1. a 5-atom Cu cluster on Si(100)-(2×1), with one H on each dimer atom, unreacted with the surface: rev-vdW-DF2 (remark: the same calculation in r2SCAN+rVV10 missed its lab check; rests on an intact structure that is metastable against reacting with the surface) energy of the heaped or upright form less the flat-lying form 0.09 eV
2. a 6-atom Sn cluster on bare TiN(100), unreacted with the surface: PBEsol (remark: the same calculation in r2SCAN+rVV10 missed its lab check; a larger cell may hold a lower, longer shape) energy of the heaped or upright form less the flat-lying form -0.06 eV